{"compound": "rhombohedral Tl3AsSe3 (thallium arsenic selenide)", "space_group": "R3m", "expt.": "band gap = 1.3 eV", "method": "r2SCAN+rVV10", "calculated band gap [eV]": 0.74}
{"compound": "β-molybdenum diboride", "space_group": "R-3m", "method": "anisotropic Eliashberg theory in r2SCAN", "Tc within anisotropic Migdal-Eliashberg theory at the r2SCAN level [K]": 0.9}
{"compound": "NaYPd2As2", "space_group": "P63/mmc", "method": "DFT-r2SCAN", "calculated band gap [eV]": 0.00}
{"compound": "δ-Al3Pd2", "space_group": "P-3m1", "method": "r2SCAN+rVV10", "total magnetic moment per atom [Bohr magnetons per atom]": 0.00}
{"compound": "cubic MoTi3", "space_group": "Fm-3m", "method": "DFT-PBE", "ρ [g/cm³]": 6.00, "energy relative to competing phases [meV per atom]": 51, "E_coh [eV/atom]": 5.53, "density of states at the Fermi level [per eV per atom]": 1.76}
{"compound": "hexagonal TaHfB4", "space_group": "P6/mmm", "method": "r2SCAN, from the optical spectrum", "intraband plasma frequency [eV]": 7.43}
{"compound": "Sc2BiAs", "space_group": "R-3m", "method": "r2SCAN+rVV10", "calculated band gap [eV]": 0.00}
{"compound": "OsAlB", "space_group": "Cmcm", "method": "DFT (LDA)", "TD-DFT optical penetration depth δ_p at λ = 30.4 nm [nm]": 29.3, "TD-DFT optical penetration depth δ_p at λ = 58.4 nm [nm]": 8.1, "R(30.4 nm) from TDDFT [%]": 1.19, "R(58.4 nm) from TDDFT [%]": 24.5}